First-principles data

gas-phase dissociative electron attachment e⁻ + LaH(NMe2)2 → LaH(NMe2) + NMe2⁻ by ωB97M-V//ωB97X-D3(BJ) (remark: not checked against measurements) -> minimum energy thermochemically required for the reaction at 0 K 3.15 eV